Simulation summary

We ran DD-RSH-CAM on a Cr_Mo center in 2H-molybdenum diselenide (remark: unreliable, as a larger cell changes the relaxation energy greatly; this method missed its lab check on levels) and found that its lattice relaxation energy for hole capture by the -1 charge state is 0.07 eV.